Calculated properties

Crystal & Symmetry & System & Method & Remark & C_Q(⁴³Ca) [MHz] & ∫(ρ↑ − ρ↓) dV over the atom's Voronoi cell [electrons] \\
\hline
cubic Y2O3 & Ia-3 & Ca on Y's site next to Ge on Y's site, charge +2, spin 1, on the Y site with 6 O at a mean 2.28 Å and the Y site with 6 O at a mean 2.28 Å, about C1 symmetry, nucleus: Ca with 6 O at 2.30 to 2.68 Å, part of the defect, 2.38 Å from the atom with the most spin & DD-PBE0 on HSE06 geometries & - & -4.49 & -0.004 \\
wurtzite AlN & P63mc & Ca on Al's site next to interstitial H, charge -1, spin 1/2, about Cs symmetry, nucleus: Ca with 4 N at 2.19 to 2.24 Å and 1 H at 2.27 Å, part of the defect, 2.27 Å from the atom with the most spin & r2SCAN on HSE06 geometries & this charge is never the stable one & -0.79 & 0.000 \\